Computed values

With DFT (r2SCAN), we obtain for Pm4NiO7 (C2/m) (remark: 4f levels left out) a calculated band gap of 0.50 eV.